First-principles data

1. Mg₂HgZn₂S₅ (I4̄m2), 1.5 GPa: HISS+SOC computed electronic band gap 3.09 eV
2. Mo₂Si (P3̄m1): HSE03 computed electronic band gap 0.00 eV